First-principles data

According to PBE0-D3(BJ)/SMD//B3LYP-D4, the aqueous-phase hydrolysis of the Si-N linkage by H3O⁺ in the Si(OH)3-NHCH3 cluster representing SiCN (explicit solvation by 3 further H2O, 1 mol dm⁻³ etchant, by an associative mechanism) (remark: this method missed its lab check; the change with temperature is unreliable; ωB97M-V's Si-N barriers are far below those from measured etch rates) has a log10 k (Eyring, per bond, k in s⁻¹, 80 °C, 1 M etchant) of 7.2 and a log10 k (Eyring, per bond, k in s⁻¹, 160 °C, 1 M etchant) of 7.9. At the HSE06 on r2SCAN geometries level, an O atom (bonded to 1 In and 2 Zn; 2.74 Å from the defect) at an O vacancy holding one H (charge -1; as H on metal; the missing O was bonded to 1 In and 2 Ga; nearest metals Ga at 1.5 Å, Ga at 1.7 Å, In at 2.7 Å, Zn at 3.1 Å and In at 3.5 Å) in amorphous In-Ga-Zn-O (In:Ga:Zn = 1:3:2) (remark: such values missed their lab check; a learned potential made the glass; metals trap two of the electrons, and in HSE06 such forms are almost never as stable as charge +1) shows a NQCC C_Q for ¹⁷O of 5.00 MHz. At the LAK on r2SCAN geometries level, an O atom (bonded to 3 In and 1 Ga; 3.93 Å from the defect) at an O vacancy holding one H (charge -1; as H on metal; the missing O was bonded to 2 In and 2 Zn; nearest metals Ga at 1.6 Å, In at 1.6 Å, Zn at 2.1 Å, Ga at 3.2 Å and Zn at 3.4 Å) in amorphous In-Ga-Zn-O (In:Ga:Zn = 3:1:1) (remark: such values missed their lab check; a learned potential made the glass; it may ionize in a larger cell; metals trap two of the electrons, and in HSE06 such forms are almost never as stable as charge +1) shows a NQCC C_Q for ¹⁷O of 1.49 MHz. At the ωB97X-D3(BJ) level, the insertion reaction TaI5 + SiCl2 → Ta(SiCl2I)I4 in the gas phase (remark: the bond is only partly broken in the product) shows a 298 K reaction entropy at 1 bar of -181.5 J/(mol K) and a ΔZPE_rxn of 6.0 kJ/mol. At the PBEsol (partly with r2SCAN force constants) + T-matrix and Boltzmann transport level, the As_N defect in aluminium nitride (spin-1/2 defect with q = +1, phonon-electron scattering omitted, mean over crystal directions) (remark: the same calculation in r2SCAN missed its lab check on dopants that give free carriers; the defect's scattering is probably a little low; leaves out scattering by the defect's spin or reorientation; from a small supercell, whose images affect the defect strongly; sensitive to a small gap between the defect's levels) shows a κL at 300 K with 1 × 10¹⁷ defects/cm³ of 309 W m⁻¹ K⁻¹, a lattice thermal conductivity at 300 K for a defect concentration of 1 × 10¹⁸ cm⁻³ of 286 W m⁻¹ K⁻¹, a phonon contribution to the thermal conductivity at 300 K with 1 × 10¹⁹ defects per cm³ of 202 W m⁻¹ K⁻¹ and a 300 K lattice thermal conductivity at a defect density of 1E20 cm-3 of 83.4 W m⁻¹ K⁻¹. At the rev-vdW-DF2 level, CH3OH adsorbed on Rh(111) with a precoverage of 6.0 CO nm⁻² (surface cell area 1.01 nm²) (remark: this method missed its lab check on clean surfaces) shows an adsorbate binding energy (negative = attractive) of -1.09 eV and a ΔE_ads relative to the clean surface (positive = weaker adsorption) of -0.43 eV. According to r2SCAN+rVV10, the band of the antisymmetric Si-Cl stretch of Cl bonded to Si (2 modes per cell) at the reacting site after the step SiCl2(g) + Cl* → SiCl3* (at a surface Ge atom next to Ge) on Cl-passivated Si(001)-2×1 (cell area 2.4 nm²) (remark: the product may have lower forms) has a harmonic freq. (intensity-weighted avg.) of 591 cm-1. At the rev-vdW-DF2 with HSE06 band edges level, the B_Se defect in γ-indium(II) selenide (R3m, #160) (substitutional 3a site bonded to 3 In, mean bond length at the site 2.65 Å, atoms exchanged with the pure elemental phases) (remark: not checked against measurements) shows an energy of defect formation with the Fermi level at the gap centre of 3.98 eV and a most stable charge state with the Fermi level at midgap of -1 e. According to PBEsol ΔSCF on r2SCAN+rVV10 geometries, an F atom (in F3S; bonded to S; one of 3 alike) of reacted SF4 (split into F3S (on Ir) and F (on Ir)) on Ir(111) (clean surface) (θ = 0.98 nm⁻²) (remark: its lab check passed, but had no case like this; other products may be lower) has a F 1s BE (vs. EF, one-point calibration to experiment) of 684.18 eV. According to LC-ωPBE-D3(BJ)/SMD//B3LYP-D4, the aqueous cleavage of the Si-O bond of Si(CH2Cl)(OH)2-OSiH3 (a cluster model of a low-k film or a silane's monolayer) by H3PO4 (explicit solvation by 3 further H2O, 1 mol dm⁻³ etchant, by an associative mechanism) (remark: this method missed its lab check) has a Δ‡G at 25 °C (greatest increase from the reactants or any preceding local minimum) of 76.4 kJ/mol and a log10 k (Eyring, per bond, k in s⁻¹, 25 °C, 1 M etchant) of -0.6. According to optB88-vdW//r2SCAN+rVV10, the reaction O-H* + RuO4 → O-RuO3(OH)* at a full inhibitor layer of (dimethylamino)trimethylsilane (bound by SiMe3(NMe2) + H* → SiC3H9* + C2H7N; 2.8 per nm²), less one molecule per cell, on non-crystalline SiO2 with 4.1 surface OH groups per square nanometer (1.45 nm² supercell) (remark: not checked against measurements; one patch of a glass that a learned potential made; the slab has a lower form) has a ΔE‡ relative to the separated reactants of 0.95 eV, an Ea from the adsorbed state of 1.51 eV, an inhibitor-induced shift in transition-state energy (inhibited minus uninhibited surface, each at its best site) of 0.41 eV and a final-state energy with products adsorbed, relative to reactants at infinite separation of 0.60 eV. According to scalar-relativistic CCSD(T), a single gas-phase pair of neutral Te and Ta atoms (zero of energy at infinitely separated atoms, lowest electronic state obtained) (remark: not checked against measurements; lacks spin-orbit coupling, which matters here) has a potential energy of interaction with the atoms 1.8 Å apart of 7.603 eV, a potential energy of interaction with the atoms 2 Å apart of 0.110 eV and a potential energy of interaction with the atoms 2.2 Å apart of -2.929 eV.